{"compound": "aqueous-phase oxidation of the Ge-Ge bond of Ge(GeH3)2(OH)-GeH3 (Ge cluster model) by H2O2 + HCl", "system": "1 mol dm⁻³ preassociated etchant, 3 further water molecules treated explicitly, oxidation in one elementary step", "method": "ωB97M-V/C-PCM//B3LYP-D4", "remark": "this method missed its lab check", "G(reactant complex) − G(separated reactants) at 25 °C [kJ/mol]": 11.3, "transition-state Gibbs free energy relative to separated reactants, formation of 2 Ge-O bonds with Ge-Ge and O-O cleavage at 25 °C [kJ/mol]": 127.5, "Gibbs free energy change from the separated reactants to the product complex at 25 °C [kJ/mol]": -351.0}
{"compound": "monoclinic β polymorph of Ga2O3 (C2/m) with Ga-site As doping (site fraction 4.17%, dopant density 1.6×10²¹/cm³)", "system": "neutral impurity under periodic boundary conditions, site surrounded by 6 O, site-symmetry group m (C_s), cell held at the undoped r2SCAN lattice, without spin-orbit coupling", "method": "TASK on r2SCAN geometries", "remark": "not checked against measurements; another form is close in energy, and other methods may prefer it", "theoretical average in-gap impurity band energy relative to the VBM [eV]": 1.95, "theoretical lower edge of the in-gap impurity band relative to the VBM [eV]": 1.72, "theoretical upper edge of the in-gap impurity band relative to the VBM [eV]": 2.04, "electron filling of the in-gap dopant band [%]": 100, "weight of the in-gap impurity states on the As site [%]": 29, "proportion of the impurity-induced gap states on the arsenic atom's nearest neighbours [%]": 59}
{"compound": "amorphous Si3N4 functionalized with NH2 (4.3/nm²) and NH (4.3/nm²)", "system": "etch step (*N)3SiF + HF(g) + HF(g) → (*N)2SiF2 + *NH + HF(g) (HF breaking the Si-N back bond, with a second HF as the proton's relay), at the Si atom initially bonded to one F (1.60 Å) and three N (1.73, 1.76, 1.78 Å), 1.78 Å bond cleaved, 1.16 nm² surface cell", "method": "r2SCAN+rVV10", "remark": "one patch of a glass that a learned potential made; one site of one small amorphous model; the surface is metastable, as it has a lower form", "zero-point energy correction to the TS energy with respect to the isolated reactants [eV]": 0.13}
{"compound": "Si(001)–SiO2 interface model 2", "system": "Si atom (bonded to 4 O at 1.62 to 1.65 Å; 3.9 Å from the defect's centre; 2.3 Å into the amorphous SiO2 from the other interface) at interstitial H (charge +1; 5.4 Å into the amorphous SiO2 from the interface) in a stack", "method": "r2SCAN ΔSCF on HSE06 geometries", "remark": "atoms' shifts narrowly missed their lab check; one small model of the interface; the frozen core made Si's shifts 12% too large in test molecules", "ΔE_B(Si 2p) relative to the same atom in the defect-free system [eV]": 0.62}
{"compound": "perovskite-phase SrZrO3 with 2 neodymium substituted for strontium and 1 strontium vacancy for every 8 formula units", "system": "unstressed, most stable arrangement identified, Pm space group, pseudo-cubic notation with a ≤ b ≤ c", "method": "PBEsol on r2SCAN+rVV10 geometries", "remark": "not checked against measurements", "avg. Zr Born effective charge (BEC, aa component) [e]": 5.70, "mean Born effective charge Z*_bb of Zr [e]": 5.85, "mean Z*_cc(Zr) [e]": 5.93, "avg. O Born effective charge (BEC, aa component) [e]": -2.75, "mean Born effective charge Z*_bb of O [e]": -2.77, "mean Z*_cc(O) [e]": -2.83}
{"compound": "HfO2 on (001) silicon", "system": "O atom (bonded to 2 Si at 1.68 to 1.69 Å and 1 Hf at 2.72 Å; 4.3 Å from the defect's centre; 0.4 Å into the amorphous HfO2 from the interface) at a Si dangling bond (backed by three Si) with N in place of the Si (charge 0; 1.0 Å into the Si from the interface) in a stack", "method": "PBEsol ΔSCF on HSE06 geometries", "remark": "atoms' shifts narrowly missed their lab check; one small model of the interface", "ΔE_B(O 1s) relative to the same atom in the defect-free system [eV]": 0.01, "initial-state component of the O 1s CLS vs. the same atom in the defect-free cell [eV]": 0.03, "final-state component of the O 1s CLS vs. the same atom in the defect-free cell [eV]": -0.02}
{"compound": "Ti diffusion along the coincidence interface of Ru(0001) with two sheets of graphene", "system": "supercell with 13:16 surface unit cells, rotation angle 13.9°, in-plane strains in graphene of -1% and -1%", "method": "RPBE+D4", "remark": "the same calculation in r2SCAN missed its lab check; an idealized interface; its electronic state is unsure; its dispersion energy is unsure", "energy change on segregation from the lowest-energy site in bulk Ru (negative if energetically favourable) [eV]": -0.64}
{"compound": "step in which adsorbed CH3C(O)CHCHCHCH and adsorbed O react to give adsorbed CH2C(O)CHCHCHCH and adsorbed OH on Pt(111)", "method": "rev-vdW-DF2", "remark": "this method missed its lab check; the barrier may be too low, as DFT didn't follow the whole path", "activation barrier with respect to the separately adsorbed reactants [eV]": 1.08}
{"compound": "a single Bi adatom on monolayer 1T-PtSe2", "system": "unreacted with the surface", "method": "rev-vdW-DF2", "remark": "the same calculation in r2SCAN+rVV10 missed its lab check", "energy released on adsorbing a free atom from vacuum (positive if exothermic) [eV]": 0.86}
{"compound": "COH* → CO* + H* on Si-terminated ZrSi2(021) (c < a < b)", "method": "optB88-vdW//rev-vdW-DF2", "remark": "not checked against measurements", "reaction energy E_rxn, non-interacting separate adsorbates [eV]": -0.93}
{"compound": "ordered Ga0.875Al0.125As", "space_group": "F-43m", "system": "substitutional Sr impurity at the Al site, chemically ordered alloy", "method": "r2SCAN meta-GGA", "Q_Bader(Sr), q = 0 [e]": 1.39, "Q_Bader(Sr), q = -1 [e]": 1.40}
{"compound": "In-adatom-stabilized clean InN(0001)-(2×2) surface", "system": "reaction HCl(g) → Cl* + H* (dissociative adsorption; Cl goes to the In adatom and H to the In rest atom) at an adatom and the nearest rest atom (bare In and bare In), 1.30 nm² surface cell", "method": "r2SCAN+rVV10", "remark": "not checked against measurements; its electronic state is in doubt; the path was followed in a higher electronic state", "reaction energy from separated reactants to product [eV]": -1.78}
{"compound": "hexagonal GaN", "system": "Sc–Fe defect pair (Sc_Ga–Fe_Ga), charge 0, spin 5/2, about C1 symmetry, nucleus: N with 3 Ga at 1.94 to 1.95 Å and 1 Fe at 1.97 Å, 1.97 Å from the atom with the most spin, mean of 2 alike", "method": "PBEsol on HSE06 geometries", "¹⁴N Fermi contact hyperfine constant [MHz]": 4.31, "¹⁴N anisotropic hyperfine constant b (A∥ = a + 2b) [MHz]": 0.94, "¹⁴N NQCC [MHz]": -0.71, "net spin within the atom's Voronoi cell [electrons]": 0.197}
{"compound": "surface reaction Al(CH3)2(ads) + RuF5(ads) → Al(CH3)2F(ads) + RuF4(ads) on Al/Ru-terminated RuAl(110)", "method": "harmonic transition-state theory on RPBE//rev-vdW-DF2", "log10 of the forward rate constant in site⁻¹ s⁻¹ at 200 °C and unit coverages": 9.0, "log10 of the forward rate constant in site⁻¹ s⁻¹ at 300 °C and unit coverages": 9.5, "log10 of the forward rate constant in site⁻¹ s⁻¹ at 400 °C and unit coverages": 9.9, "log10 of the reverse rate constant in s⁻¹ at 300 °C, per site at unit coverages": -2.6}
{"compound": "interstitial H near the interface of Al2O3 on In-terminated InAs(001)", "system": "0.9 Å into the amorphous Al2O3 from interface 2, the lower cation-terminated (001) face of InAs against Al2O3, bonded to 1 O at charge +1, bonded to 1 Al at charge -1", "method": "HSE06 hybrid DFT", "remark": "one site in one model; one charge is only metastable; includes a wider rearrangement of the stack; not converged with the cell's size; its depth differs with its charge; this method missed its lab check", "+1/-1 trap level above the InAs valence band edge [eV]": 1.61, "E_c − E(+1/-1), InAs [eV]": -1.37, "+1/-1 trap level above the valence band edge of amorphous Al2O3 [eV]": 3.48, "trap depth below the conduction band of amorphous Al2O3, +1/-1 transition [eV]": 1.96}
{"compound": "free-standing rutile (P42/mnm) SnO2(110) slab with 4 cation layers", "system": "2×1 slab model with a 43 Å² cross section, 2 NH3 added to each of its two faces", "method": "r2SCAN+rVV10", "remark": "not checked against measurements", "layer-averaged cation Bader charge (cation layer 1 from the surface, mean of top and bottom) [e]": 2.55, "layer-averaged cation Bader charge (cation layer 2 from the surface, mean of top and bottom) [e]": 2.60}
{"compound": "amorphous indium gallium oxide with an atomic In:Ga ratio of 2:1", "system": "O atom (bonded to 2 In and 2 Ga; 3.41 Å from the defect) at an O vacancy holding one H (charge -1; as H on metal; the missing O was bonded to 1 In and 2 Ga; nearest metals In at 1.7 Å, Ga at 1.9 Å, Ga at 2.4 Å, In at 3.2 Å and Ga at 3.4 Å)", "method": "HSE06 on r2SCAN geometries", "remark": "such values missed their lab check; a learned potential made the glass; it may ionize in a larger cell; metals trap two of the electrons, and in HSE06 such forms are almost never as stable as charge +1", "¹⁷O NMR quadrupolar coupling parameter C_Q [MHz]": 1.93}
{"compound": "non-crystalline In–Ga–Zn oxide with [In]:[Ga]:[Zn] = 1:2:1", "system": "In atom (bonded to 5 O at 2.05 to 2.54 Å), defect-free quenched configuration #7", "method": "LAK on r2SCAN geometries", "remark": "such values missed their lab check, which had only other elements; a learned potential made the glass", "¹¹⁵In C_Q [MHz]": -329}
{"compound": "bilayer of GaSe-type In2SeTe (Se-In-In-Te from the bottom) in AbbA BccB stacking", "system": "stacking sequence read from the bottom up, capital letters denote anions", "method": "rev-vdW-DF2 with spin-orbit coupling", "remark": "not checked against measurements", "VB edge position at Γ relative to E_vac on the upper side [eV]": -5.030, "VBM weight on layer 1 from the bottom [%]": 99, "VBM weight on layer 2 from the bottom [%]": 1, "conduction band edge at Γ with respect to the vacuum level above the slab [eV]": -4.522, "CBM weight on layer 1 from the bottom [%]": 36, "CBM weight on layer 2 from the bottom [%]": 64}
{"compound": "LaF3(0001)", "system": "ligand transfer F* + Al(CH3)3 → CH3* + AlF(CH3)2, which hands CH3 to a top La atom (originally bonded to 9 F; already with 2 CH3 in place of as many F), 1.33 nm² cell", "method": "transition-state theory on RPBE//r2SCAN+rVV10", "remark": "r2SCAN+rVV10 missed its lab check on barriers; a higher saddle may lie on the way; the barrier may be largely the molecule's release from another site", "log10 of the reaction rate per free site (s⁻¹) from the gas at 1 Torr and 250 °C": -16.8, "log10 of the reaction rate per free site (s⁻¹) from the gas at 1 Torr and 350 °C": -14.3, "log10(k/s⁻¹) from the adsorbed state at 150 °C": -8.2}
{"compound": "gas-phase reaction Hf(MeCp)2(CH3)2 + SiH(NH2)3 → HfH(MeCp)2(CH3) + Si(CH3)(NH2)3", "system": "second reactant: a molecular model of a hydride on nitride; surface modeled: silicon nitride", "method": "ωB97M-V//ωB97X-D3(BJ)", "remark": "not checked against measurements", "enthalpy of reaction at 298 K [kJ/mol]": -20.9, "ΔG_rxn (100 °C, 1 bar) [kJ/mol]": -26.3, "ΔG_rxn (200 °C, 1 bar) [kJ/mol]": -27.4, "ΔG_rxn (300 °C, 1 bar) [kJ/mol]": -28.4, "ΔG_rxn (400 °C, 1 bar) [kJ/mol]": -29.3}
{"compound": "Si-rich a-SiN:H with 13 at.% H (Si52N56H16 model)", "system": "reaction Si-N + HBr → Si-Br + H-N of one molecule with one Si-N bond, at the bond site of the lowest-energy saddle point identified", "method": "r2SCAN+rVV10", "remark": "barely checked against measurements; the glass is a bond-switching model; probably about 0.2 eV too low, to judge by coupled cluster on molecules; the molecule may have easier ways to react; the attacked bond doesn't fully break", "activation energy relative to the molecule's lowest-energy state next to the bond [eV]": 0.06}
{"compound": "Co", "space_group": "Fm-3m", "system": "Mn_Co-H_i pair, separated by 3.05 Å, 3 host atoms adjacent to both, 6 Co around H, 108-site supercell", "method": "r2SCAN meta-GGA", "nearest H–Co separation [Å]": 1.80}
{"compound": "amorphous form of InGaZnO4", "system": "O atom (neighbours Ga at 1.85 Å (which has 4 O), Ga at 1.98 Å (5 O), In at 2.25 Å (5 O); 2.39 Å from the defect) at an O vacancy (charge +2; the missing O was bonded to 2 Ga and 1 Zn; nearest metals Zn at 2.1 Å, Ga at 2.4 Å, Zn at 2.9 Å, Ga at 2.9 Å and In at 3.1 Å), spectrum broadened by 1 eV, photon energies calibrated using the experimental ZnO peak", "method": "r2SCAN with a full core hole", "remark": "not checked against measurements; a learned potential made the glass", "O K-edge XAS peak cross-section (1st of 3 peaks) [Mb]": 1.12, "O K-edge absorption cross section at the 2nd of 3 peaks [Mb]": 0.79, "O K-edge XAS peak height (absolute cross section, 3rd of 3 peaks) [Mb]": 0.44}